Computed values

formula & case & method & remark & result \\
\hline
SiON wet-etch step in which HF cleaves the Si-N bond of the model cluster Si(NHSiH$_{3}$)(OSiH$_{3}$)(OH)-NHSiH$_{3}$ in water & 3 added explicit waters, c(etchant) = 1 mol/L, along the associative path & r2SCAN-D4/SMD//B3LYP-D4 & this method missed its lab check & Gibbs free energy of the reactant complex relative to the separated reactants at 25 °C 30.5 kJ/mol; free energy of the Si–F bond-forming transition state TS1 relative to the isolated reactants at 25 °C 48.2 kJ/mol; ΔG(INT1, adduct) at 25 °C relative to separated reactants -6.9 kJ/mol; G(INT2, adduct) − G(separated reactants) at 25 °C -8.5 kJ/mol; ΔG$_{TS2}$ relative to the free reactants (Si-N breaking, T = 25 °C) 1.9 kJ/mol; free energy of the product complex with respect to the isolated reactants at 25 °C -24.3 kJ/mol \\
Si–Cl bond cleavage in Si(OH)$_{3}$-Cl by OH⁻ in aqueous solution & 3 additional explicit water molecules, 1 M etchant, direct pathway without adduct formation & ωB97M-V/C-PCM//B3LYP-D4 & this method missed its lab check & Gibbs free energy of the reactant complex relative to the separated reactants at 25 °C -37.5 kJ/mol; Gibbs energy at 25 °C of the activated complex (formation of Si–O, rupture of Si–Cl, 2 hydrogen transfers) taking the separated reactants as zero 2.0 kJ/mol; free energy of the product complex with respect to the isolated reactants at 25 °C -133.4 kJ/mol \\